When a surface Hf atom (bonded to 6 O, and to Cl of the adsorbate; 1.6 Å below the adsorbate-free surface's top heavy atom; one of 2 alike) beside intact adsorbed SOCl2 on hydroxylated monoclinic HfO2(-111), with 2.3 terminal OH and 2.3 bridging OH per nm² (coverage 0.76 per nm²) is calculated with HSE06 ΔSCF on r2SCAN+rVV10 geometries (remark: its lab check passed, but had no case like this; partly dissociated, with a bond stretched by over 18%; its calibration, in a metal, may not carry over; at best metastable, as a reacted form is lower; less sure for a transition metal in a compound), the Hf 4f7/2 core-level binding energy (CLBE, from the surface's pre-adsorption vacuum level, aligned to one measured peak) is 21.50 eV.

We ran r2SCAN on a magnesium–titanium defect pair (MgZr–TiZr) in m-zirconia (charge state -2) (remark: such values missed their lab check) and found that its initial-state O 1s core-level binding energy shift relative to the pristine crystal for an atom 4.1 Å from the defect center (higher value of 2 inequivalent site types at that distance) is -0.44 eV.

When a free-standing (100) slab of antipolar orthorhombic (Pbca) Hf0.5Zr0.5O2 with 6 cation layers (indexed with a = 10.0 Å, b = 5.2 Å, c = 5.1 Å, alternating Hf/Zr layers, coverage of 2 NH3 per 27 Å² surface cell on each side) is calculated with r2SCAN+rVV10 (remark: not checked against measurements), the average M–NH3 bond length for surface NH3 coordinated to 1 cation is 2.35 Å, the average net charge from Bader analysis of surface NH3 coordinated to 1 metal center is 0.04 e, the average metal–oxygen bond distance for surface O bonded to 2 cations is 2.05 Å, the mean Bader charge q_B of μ_2-O at the surface is -1.30 e, the average metal–oxygen bond distance for surface O bonded to 4 cations is 2.21 Å and the mean Bader charge q_B of μ_4-O at the surface is -1.35 e.

We ran binary-encounter-Bethe (BEB) theory on G0W0 levels//ωB97X-D3(BJ) on gaseous Al2Cl6 (name: aluminium trichloride dimer) (remark: not checked against measurements) and found that its total ionisation cross section σ_ion for 200 eV electrons is 17.4 Å², its total ionisation cross section σ_ion for 500 eV electrons is 9.89 Å² and its total ionisation cross section σ_ion for 1000 eV electrons is 5.91 Å².

When interstitial B at the metastable form of the coincidence interface of C54 TiSi2(001) with N-terminated TiN(111) (1.38 nm² per solute atom, 7:19 coincidence of surface unit cells, 4.2° in-plane rotation, strain in TiN of -3.1% and -3.6%, a-axis shortest and c-axis longest) is calculated with r2SCAN (remark: this method missed its lab check; an idealized interface, with no sites tried inside the TiN; the clean interface may be only metastable; the fracture surfaces are metastable; may depend strongly on the coverage; the host has moments that may be an artifact; the conductor would break within itself first), the solute-induced change in the work of separation per solute atom in the Rice-Wang model, solute on the TiSi2 side after fracture (negative = embrittling) is -0.33 eV and the change in interfacial work of separation ΔW_sep per area, solute on the TiSi2 side after fracture is -0.04 J/m2.

When bond cleavage in SiH4* to yield SiH3* and H* on Ir(111) with an acetylacetonate adlayer of 1.9 ligands nm⁻² (1.61 nm² cell, acac: acetylacetonate) is calculated with harmonic transition-state theory on rev-vdW-DF2 (remark: this method missed its lab check on clean surfaces' barriers; the path may rise further; any barrier to entering the layer is left out; only an estimate, as no saddle converged), the log₁₀ of the reaction probability per gas-surface collision at 300 °C, without blocking by the layer is -2.7.

We ran PBEsol on HSE06 geometries on an aluminum–vacancy defect pair (AlGe–VO) in alpha-quartz germanium dioxide [P3121] (charge 0, spin 1/2, about C1 symmetry, nucleus: Ge with 3 O at 1.76 to 1.78 Å, with the most spin) and found that its ⁷³Ge quadrupolar coupling constant is -8.02 MHz and its N↑ − N↓ in the atom's Voronoi cell is 0.562 electrons.

We ran r2SCAN on an O atom (bonded to 3 Ga; 2.89 Å from the defect) at an O vacancy holding one H (charge -1; as H on metal; the missing O was bonded to 3 Ga; nearest metals Ga at 1.9 Å, Ga at 1.9 Å, Ga at 2.0 Å, Ga at 2.6 Å and Ga at 3.2 Å) in Ga2O3 with an amorphous structure (remark: not checked against measurements; a learned potential made the glass; metals trap two of the electrons; without the cell's charged background, about 0.2 eV higher per unit of positive charge; with the core hole its sign may differ) and found that its initial-state ΔBE(O 1s) vs. the O mean in the defect-free film is 0.09 eV and its initial-state oxygen 1s core-electron binding energy minus that of the same atom without the defect is -0.24 eV.

When I-covered W(110) at a coverage of 3.5 I atoms/nm², starting from the clean surface (A = 0.85 nm² per surface cell) is calculated with RPBE//r2SCAN+rVV10 (remark: r2SCAN+rVV10 missed its lab check on level shifts), the Φ is 3.88 eV and the change in surface work function compared with the surface before modification is -0.76 eV.

When amorphous solid Ti54Si36C10 (from a melt-quench simulation) is calculated with r2SCAN on PBEsol geometries (remark: some light atoms bonded to each other; a learned potential made the glass), the Ti share of the Fermi-level PDOS (approx.) is 94 %, the Si share of the Fermi-level PDOS (approx.) is 5 % and the C share of the Fermi-level PDOS (approx.) is 1 %.

We ran r2SCAN+rVV10 on an O atom (bonded to H and C, and to 2 Cu of the surface) of intact adsorbed iPrOH on clean (100) surface of copper (adsorbed at an areal density of 0.99/nm²) and found that its interatomic distance between bonded O and H atoms is 0.97 Å, its interatomic distance between bonded O and C atoms is 1.47 Å, its shortest O–Cu bond length to the surface is 2.23 Å, its d_max(O–Cu) to the surface is 2.24 Å and its perpendicular height above the outermost heavy atom of the adsorbate-free substrate is 1.9 Å.

We ran HSE06 on r2SCAN+rVV10 geometries on the antipolar Pbca phase of HfO2 with Eu substituted on 18.8% of the cation sites and 4.69% of the O sites vacant for charge compensation (stress-free, Hf26Eu6O61 SQS supercell, one configuration) (remark: not checked against measurements; a more distorted form of the stress-free antipolar phase is lower; 4f levels left out) and found that its calculated band-gap energy (counting any defect levels) is 5.48 eV.

When a carbon–carbon defect pair (CSi–CSi) in α-quartz silica (most stable configuration of each charge state) is calculated with DD-r2SCAN (remark: depends on the cell's size; the pair may not be bound; not checked against measurements), the relaxation volume of the defect with charge 0 is -62.9 Å³, the rate of change of formation energy with (001) in-plane biaxial tensile strain at charge 0 is 242 meV/%, the strain sensitivity of the defect formation energy under [100] uniaxial tensile stress, signed minimum over orientations (q = 0) is 74 meV/% and the rate of change of the formation energy with uniaxial-stress tensile strain along [100], q = 0, highest value over orientations is 143 meV/%.

When an O atom (bonded to 2 In and 1 Ga; 2.57 Å from the defect) (the higher in coupling of 2 such) at interstitial H (charge +1; as a hydroxyl; nearest metals In at 2.7 Å, In at 2.7 Å, In at 2.8 Å, Ga at 3.1 Å and In at 3.5 Å) in amorphous In-Ga oxide (In:Ga = 3:1) is calculated with r2SCAN (remark: such values missed their lab check; a learned potential made the glass), the ¹⁷O quadrupolar coupling constant C_Q is 6.22 MHz and the η_Q is 0.32.

We ran HSE06 on a hydrogen–oxygen defect pair (H_i–O_i) in 4H-silicon carbide (spin-polarized, total moment 1 μB at charge state 0 and 0 μB at charge state -1, not the lowest-energy structure but a metastable one at charge state 0) (remark: one charge is never the lowest (negative U); such barriers missed their lab check, and real ones can be far lower) and found that its electron capture barrier E_b (classical, CCD, initial charge state q = 0) is 0.84 eV, its activation barrier for capture of an electron at charge 0, Marcus model is 1.37 eV and its hole capture barrier from Marcus theory (initial charge state -1) is 0.01 eV.

We ran PBEsol on the band of the torsion of CH3 bonded to N (one mode per cell) at the reacting site after the step SiMe3(NMe2) → SiMe3* + NMe2* on Mo(110) with 0.5 ML O in threefold hollows, (2×1) (A_cell = 1.1 nm²) (remark: not checked against measurements; the product may have lower forms) and found that its I_IR per cell (E ⊥ surface) is 0.3 km/mol.

When the reaction Ga* + 3 F* + Hdmae(g) → Ga vacancy + GaF2(dmae)(g) + HF(g) (dmae = 2-dimethylaminoethoxide) at a top Ga atom (originally bonded to 5 F) on GaF3(01-12) at its fivefold site (2.01 nm² cell) is calculated with RPBE//r2SCAN+rVV10 (remark: r2SCAN+rVV10 missed its lab check on which materials etch), the net reaction energy per atom removed is 1.64 eV.

When a Ga DB (As_2O back-bonded) near Al2O3/In0.5Ga0.5As(001) with cation termination (0.5 Å into the In0.5Ga0.5As from interface 2, the lower cation-terminated (001) face of In0.5Ga0.5As against Al2O3, total charge -1, reaction: Ga-H → H in one of that atom's back bonds) is calculated with r2SCAN (remark: one path at one site in one model; the bonds that change differ from those named; not checked against measurements), the energy of the initial state relative to the neutral passivated site alone and an electron at the conduction edge of In0.5Ga0.5As is 0.86 eV, the energy of the transition state relative to the neutral passivated site alone and an electron at the conduction edge of In0.5Ga0.5As is 2.12 eV and the energy of the final state relative to the neutral passivated site alone and an electron at the conduction edge of In0.5Ga0.5As is 1.71 eV.

When the reaction AlH3(N(CH3)3)* → AlH3* + N(CH3)3* on Ru(0001) precovered with 1.3 hfac per nm² (1.59 nm² cell, hfac: hexafluoroacetylacetonate) is calculated with harmonic transition-state theory on r2SCAN+rVV10//rev-vdW-DF2 (remark: the same calculation in rev-vdW-DF2 missed its lab check on clean surfaces' barriers; it may split as it lands; may be too fast, as any rise to the separated fragments isn't counted), the 200 °C forward rate constant, log10(k/s⁻¹) is -7.3, the 300 °C forward rate constant, log10(k/s⁻¹) is -3.8 and the 400 °C forward rate constant, log10(k/s⁻¹) is -1.3.

We ran r2SCAN+rVV10 on the band of the bend of SiH bonded to four Si (2 modes per cell) at the reacting site after the step PH3(g) → PH2* + H* (at an adatom and the nearest rest atom (bare Si and bare Si)) on clean Si(111)-2 × 2 bearing adatoms (A_cell = 1.5 nm²) (remark: not checked against measurements; the product may have lower forms) and found that its I_IR per cell (E ⊥ surface) is 0.0 km/mol.

When CaTiO3 perovskite (2 Er_Ti + 1 O vacancy per 8 f.u.) (stress-free P1 cell, most stable ordering found, pseudocubic frame with a ≤ b ≤ c, single-domain state at 0 K, strain held fixed) is calculated with r2SCAN+rVV10 with PBEsol's Born charges and ε∞ (remark: this method missed its lab check; the cell is polar, so this may be a frozen ferroelectric's response; r2SCAN+rVV10 overestimates undoped CaTiO3's permittivity), the large-signal permittivity along a over ±1 MV/cm is 51.7, the dielectric polarisation induced along a by a 1 MV cm⁻¹ field in the lower-permittivity sense is 4.47 μC/cm², the energy-storage density W at E = 1 MV/cm (E ∥ a, stiffer sense) is 2.36 J/cm³, the polarization change ΔP along a under 1 MV/cm applied in the dielectrically softer sense is 4.51 μC/cm² and the energy stored per unit volume at 1 MV/cm along a, in the more easily polarised sense is 2.36 J/cm³.

When an O atom (neighbours In at 2.13 Å (which has 6 O), In at 2.17 Å (6 O), In at 2.17 Å (5 O); 2.62 Å from the defect) at an O vacancy holding two H (charge 0; as two H on metals; the missing O was bonded to 2 In and 2 Zn; nearest metals Zn at 2.1 Å, In at 2.3 Å, In at 2.5 Å, In at 3.0 Å and Zn at 3.3 Å) in amorphous In-Zn oxide (In:Zn = 2:1) is calculated with HSE06 ΔSCF on r2SCAN geometries (remark: not checked against measurements; a learned potential made the glass; includes a lasting rearrangement of the glass), the O 1s XPS binding energy shift vs. the mean over O atoms in the defect-free film is -0.87 eV.

We ran r2SCAN+rVV10 on a Zn atom (in C2H5Zn; bonded to C, and to 2 S of the surface) of the adsorbed product of the step S-H* + ZnEt2 → S-ZnEt* + C2H6 on Ge(100)-(2×1), with one SH and one H on each dimer, and every SH on the same side of the row (coverage 0.78 per nm²) (remark: the product may have lower forms) and found that its interatomic distance between bonded Zn and C atoms is 1.95 Å, its shortest Zn–S bond length to the surface is 2.23 Å, its d_max(Zn–S) to the surface is 2.62 Å and its perpendicular height above the outermost heavy atom of the adsorbate-free substrate is 0.7 Å.

We ran LAK on r2SCAN geometries on InSb (F-43m) with Si on 1.56% of the In sites (2.3×10²⁰ cm⁻³) (periodic array of neutral dopants, at the undoped r2SCAN+rVV10 lattice, no spin-orbit coupling) (remark: not checked against measurements; the sampled k-points may miss some valleys) and found that its Fermi level relative to the conduction band minimum of the undoped host at the same electron concentration with a jellium background is 0.762 eV.